Q: What does HSE06 + SOC give for Na₂AgAs in Cmcm?
A: The Seebeck coefficient α at 600 K without doping is -451 μV K⁻¹ and the Seebeck coefficient α at 900 K without doping is -337 μV K⁻¹.

Q: What does DFT (r2SCAN) give for CuAlF6 in R-3?
A: The square root of the per-axis mean-square displacement (MSD) of Cu at 0 K is 0.035 angstrom, the square root of the per-axis mean-square displacement (MSD) of Al at 0 K is 0.043 angstrom and the square root of the per-axis mean-square displacement (MSD) of F at 0 K is 0.058 angstrom.